| Compound | Space group | System | Method | Remark | Result |
|---|---|---|---|---|---|
| θ-Al$_2$O$_3$ | C2/m, monoclinic | hydrogen–nitrogen defect pair (H$_{i}$–N$_{O}$), charge -1, spin 1/2, on the O site with 3 Al at a mean 1.83 Å, about Cs symmetry, nucleus: O with 3 Al at 1.78 Å, 2.93 Å from the atom with the most spin | HSE06 | this charge is never the stable one | ¹⁷O principal hyperfine coupling constant (smallest in magnitude) -116 MHz; oxygen-17 hyperfine interaction tensor eigenvalue with the middle absolute value -117 MHz; oxygen-17 hyperfine interaction tensor eigenvalue farthest from zero -143 MHz; core correction A$_{1c}$ to the ¹⁷O Fermi-contact hyperfine coupling 4.90 MHz |
| amorphous Ga-Zn mixed oxide with a molar Ga-to-Zn ratio of 1:2 | - | O atom (bonded to 2 Ga and 1 Zn; 2.77 Å from the defect) at an O vacancy holding one H (charge +1; as H on metal; the missing O was bonded to 3 Ga; nearest metals Ga at 1.8 Å, Ga at 1.9 Å, Ga at 2.5 Å, Zn at 3.4 Å and Zn at 3.6 Å) | r2SCAN | not checked against measurements; a learned potential made the glass; includes a lasting rearrangement of the glass; without the cell's charged background, about 0.2 eV higher per unit of positive charge; with the core hole its sign may differ | initial-state O 1s core-level shift (CLS) from the mean O binding energy in the defect-free film 0.32 eV; change in the atom's initial-state O 1s binding energy on introducing the defect 0.34 eV |
| NO adsorbate on Rh(111) precovered with ethylcyclopentadienyl at an areal density of 1.9 nm⁻² | - | in-plane cell area 1.57 nm² | optB88-vdW//rev-vdW-DF2 | the same calculation in rev-vdW-DF2 missed its lab check on clean surfaces; the clean surface's cell may differ in width | ΔΔE_ads vs. clean surface (positive = weaker binding) -0.16 eV |
| Cu(111)/double-layer graphene coincidence interface containing P | - | solute density one per 0.66 nm², 12:13 coincidence cell, 16.1° rotation, graphene strained by -1.5% and -1.5% | r2SCAN+rVV10 | not checked against measurements; an idealized interface, with no sites tried inside the graphene | surface segregation energy E$_{seg}$^surf relative to substitution in bulk Cu, solute on the Cu fracture surface (negative if bound) -1.04 eV |
| zirconium carbide (ZrC) | Fm-3m, cubic | cobalt substitutional on carbon | r2SCAN | - | Bader charge on Co -0.93 e; local magnetic moment on Co 1.62 Bohr magnetons; Ω$_{rel}$ 10.9 Å3; nearest Co–Zr separation 2.54 angstrom |
| ordered Mg$_{0.125}$Zn$_{0.875}$Se | F-43m, cubic | platinum in an interstitial position, alloy with an ordered atomic arrangement | DD-RSH-CAM | a lower state may be missing; this method missed its lab check on levels | emission FWHM at 300 K for electron capture in charge state +1 0.30 eV |
| reaction chd* → cyclo[CH2CHCHCHCHCH]* + H* on Ir(111) precovered with 2.5 Me-amd per nm² | - | 1.61 nm² cell, Me-amd: N,N'-dimethylacetamidinate, chd: 1,3-cyclohexadiene | r2SCAN+rVV10//rev-vdW-DF2 | the same calculation in rev-vdW-DF2 missed its lab check on clean surfaces' barriers | barrier height from the adsorbed reactant to the transition state 0.69 eV |
| protonolysis reaction WBr5(g) + HCOOH(g) → W(HCOO)Br4(g) + HBr(g) | - | - | PW6B95-D3(BJ)//ωB97X-D3(BJ) | the same calculation in ωB97M-V missed its lab check on activation energies; strong spin-orbit coupling is left out | H(TS) − H(separated reactants) at 298 K on the doublet (S = 1/2) surface 11.2 kJ mol⁻¹ |